Computed values

An O atom (in C7H5CoO2; bonded to C) of reacted CoCp(CO)2 (inserted into a surface Si-O bond) on amorphous SiO2 after drying, with 1.4 free OH/nm² and exposed, strained Si centers (coverage 0.69 per nm²) was studied in HSE06 ΔSCF on r2SCAN+rVV10 geometries (remark: its lab check passed, but had no case like this; one small patch, and a learned potential made the glass; the surface is metastable, as it has a lower form; other products may be lower), where its O 1s binding energy (referenced to the vacuum level of the adsorbate-free surface, calibrated to one measured line) equals 537.18 eV and its oxygen 1s core-electron binding energy shift (ΔCEBE) from the same level in the substrate equals -0.98 eV.